r²SCAN gives the (101) surface of L10 FePt (space group P4/mmm) a WF of 4.74 eV.
r²SCAN gives tetragonal ThCo₂Sn₂ (space group P4/nmm, #129) a mean atomic volume of 19.9 Å³/atom.
r²SCAN gives the tetragonal KAg₉Al₂ (101) surface (space group I4₁/amd, #141) a WF of 3.49 eV.
r²SCAN predicts that the monoclinic Hf₂NiAs (012) surface (space group P2₁/m, #11) (no spin) has a WF of 3.78 eV.